Computed values

| Compound | Space group | Case | Functional | Remark | Result |
|---|---|---|---|---|---|
| the gas-phase dissociative ionization e⁻ + CrO2HEt → CrO2H⁺ (rearranged) + C2H5 + 2 e⁻ | - | - | r²SCAN-D4//ωB97X-D3(BJ) | not checked against measurements; the double hybrid and the other functionals disagree | thermochemical threshold energy at 0 K 10.20 eV |
| [W(OH)2(H2O)4]²⁺ in aqueous solution | - | six-coordinate octahedral, total spin 1 | ωB97M-V/SMD//B3LYP-D4 with no outer waters | - | lowest Wiberg bond order from W to hydroxide 0.93; highest Wiberg bond order from W to hydroxide 0.95; lowest Wiberg bond order from W to water 0.30; highest Wiberg bond order from W to water 0.40 |
| α-cristobalite SiO2(101) surface with 4.9 single silanol groups per nm² | - | N atom (in C2H8NOSi; bonded to 2 C and Si) of the adsorbed product of the step O-SiH(NMe2)2* + H2O → O-SiH(NMe2)(OH)* + HNMe2 (earlier: SiH(NMe2)3 binds at O-H and loses NMe2 as HNMe2), areal coverage of 0.61 per square nanometer | r²SCAN ΔSCF on r²SCAN+rVV10 geometries | not checked against measurements; the product may have lower forms | core-level N 1s binding-energy shift (relative to N bonded to 2 C and Si in gaseous SiH(NMe2)3) 0.47 eV; initial-state part of the N 1s shift (relative to N bonded to 2 C and Si in gaseous SiH(NMe2)3) 0.89 eV; final-state (screening) part of the N 1s shift (relative to N bonded to 2 C and Si in gaseous SiH(NMe2)3) -0.42 eV |
| Mo(110), with half a layer of O in threefold hollows (2×1) | - | etch step HF(g) → F (on 2 Mo) + H (on 1 O) (HF splitting its H-F bond, starting over Mo and O), 1.12 nm² surface cell | r²SCAN+rVV10 | not checked against measurements | activation barrier (from the adsorbed state) 0.02 eV; transition-state energy (relative to the separated reactants) -0.49 eV; reverse barrier 0.59 eV |
| gas-phase dissociation SnMeF3 → SnMeF2 + F | - | - | B2GP-PLYP-D3(BJ)//ωB97X-D3(BJ) | not checked against measurements | bond dissociation energy at 0 K 4.83 eV |
| gas-phase oxidative addition Ru(CH3)Cp(CO) + SiH2Cl2 → Ru(SiH2Cl)(CH3)CpCl(CO) | - | - | transition-state theory with Eckart tunneling on r²SCAN-D4//ωB97X-D3(BJ) | the same calculation in ωB97M-V missed its lab check on rates; part of the path wasn't followed, so the barrier may be higher; overstated, as the saddle lies below the reactants; may be far slower at low pressure; the pair may be trapped as a complex | log10 of the rate constant in cm³ molecule⁻¹ s⁻¹ (100 °C, high-pressure limit) -9.9; log10 of the rate constant in cm³ molecule⁻¹ s⁻¹ (200 °C, high-pressure limit) -11.0; log10 of the rate constant in cm³ molecule⁻¹ s⁻¹ (300 °C, high-pressure limit) -11.8; log10 of the rate constant in cm³ molecule⁻¹ s⁻¹ (400 °C, high-pressure limit) -12.4 |
| ZnInGaO4 | R3m | Sn on Ga's site, ordered model, charge +1, no free-carrier scattering, 1e20 defects/cm³ | PBEsol (partly with r²SCAN force constants) + T-matrix and Boltzmann transport | the same calculation in r2SCAN missed its lab check on dopants that give free carriers; the real, disordered material conducts heat much less well | mean phonon-defect scattering rate from the mass change alone (0.5 THz) 0.0031 ns⁻¹; mean phonon-defect scattering rate from the mass change alone (1 THz) 0.051 ns⁻¹; mean phonon-defect scattering rate from the mass change alone (1.5 THz) 0.30 ns⁻¹; mean phonon-defect scattering rate from the mass change alone (2 THz) 1.0 ns⁻¹; mean phonon-defect scattering rate from the mass change alone (3 THz) 2.9 ns⁻¹; mean phonon-defect scattering rate from the mass change alone (4 THz) 25 ns⁻¹ |
| CdCu2 Laves phase | No. 194 | - | r²SCAN + SOC | not checked against measurements | squared Drude plasma energy (along a) 52.2 eV²; squared Drude plasma energy (along c) 41.1 eV² |